{"compound": "CHCCHC(ads) → CCHCC(ads) + H(ads) on the Ru(10-15) surface", "method": "rev-vdW-DF2", "remark": "this method missed its lab check", "transition-state energy relative to the adsorbed reactant [eV]": 0.72}
{"compound": "the reaction CH2N* → CH2* + N* on Ni/Si-terminated NiSi(111)", "method": "RPBE//rev-vdW-DF2", "transition-state energy relative to the adsorbed reactant [eV]": 1.61}
{"compound": "the reaction SiH2OH* → SiH2* + OH* on Si-terminated Mo3Si(110)", "method": "optB88-vdW//rev-vdW-DF2", "remark": "the same calculation in rev-vdW-DF2 missed its lab check", "transition-state energy relative to the adsorbed reactant [eV]": 0.20}
{"compound": "CHCN(a) → CH(a) + CN(a) on the tungsten (110) surface", "method": "optB88-vdW//rev-vdW-DF2", "remark": "the same calculation in rev-vdW-DF2 missed its lab check", "transition-state energy relative to the adsorbed reactant [eV]": 0.33}
{"compound": "SiH3* → SiH2* + H* on Si-terminated TiSi(210) (b < c < a)", "method": "optB88-vdW//rev-vdW-DF2", "remark": "the same calculation in rev-vdW-DF2 missed its lab check", "transition-state energy relative to the adsorbed reactant [eV]": 0.26}
{"compound": "MoO2(C2H5)I(ads) → MoO2(C2H4)I(ads) + H(ads) on the Mo(110) surface", "method": "rev-vdW-DF2", "remark": "this method missed its lab check", "transition-state energy relative to the adsorbed reactant [eV]": 0.57}
{"compound": "loss of H from cyclo[CH2CHCHCHCHCH](a) to yield C6H6(a) + H(a) on Rh(211)", "method": "RPBE//rev-vdW-DF2", "transition-state energy relative to the adsorbed reactant [eV]": 0.50}
{"compound": "reaction cyclo[CCCCHCH]* → CCHCHCC* on Sc/Si-terminated ScSi(010) (axes c < a < b)", "method": "optB88-vdW//rev-vdW-DF2", "remark": "the same calculation in rev-vdW-DF2 missed its lab check", "transition-state energy relative to the adsorbed reactant [eV]": 1.02}
{"compound": "N-N bond scission in adsorbed N2 to give 2 N* on Ir(211) precovered by 11.0 F nm⁻²", "system": "1.09 nm² of surface per periodic cell", "method": "rev-vdW-DF2", "remark": "this method missed its lab check on clean surfaces' barriers; the layer rearranges into a higher form than its reference, and a lower one may exist; the barrier may be too high, as the path starts above the reactants' lowest state", "transition-state energy relative to the adsorbed reactant [eV]": 2.09, "reverse activation barrier from the separately adsorbed products [eV]": 0.35}
{"compound": "the reaction Ti(Cp)* → Ti(cyclo[CCHCHCHCH])* + H* on Si/Ti-terminated C54-TiSi2(131) (axes a < b < c)", "method": "rev-vdW-DF2", "remark": "this method missed its lab check", "transition-state energy relative to the adsorbed reactant [eV]": 0.92}
{"compound": "reaction Cu(cod)* → Cu* + cod* on Cu(111)", "system": "cod: 1,5-cyclooctadiene", "method": "rev-vdW-DF2", "remark": "this method missed its lab check", "transition-state energy relative to the adsorbed reactant [eV]": 0.90}
{"compound": "elementary step AlClF* → AlCl* + F* at the Al/Ir-terminated (110) surface of IrAl", "method": "rev-vdW-DF2", "remark": "this method missed its lab check", "transition-state energy relative to the adsorbed reactant [eV]": 1.01}